With r²SCAN+rVV10, we obtain for CsCeSeS (space group P-6m2) a density of states effective mass for electrons of 1.4 m_0, a CB effective density of states at 300 K of 4.1e+19 cm⁻³, an energy offset of the next same-spin conduction band of 0.07 eV, a separation between E_c↑ and E_c↓ of 0.14 eV, an effective mass (holes) of 43 m_0 and a hole density-of-states effective mass of 21 m_0.

Calculations on C26H16N8O2 (space group P-1) with r²SCAN+rVV10 yield a density of states effective mass for electrons of 3.1 m_0, a CB effective density of states at 300 K of 1.4e+20 cm⁻³, a splitting between the lowest and second-lowest conduction bands of 2.72 eV, an effective mass (holes) of 39 m_0, a hole density-of-states effective mass of 14 m_0 and a N_V (300 K) of 1.3e+21 cm⁻³.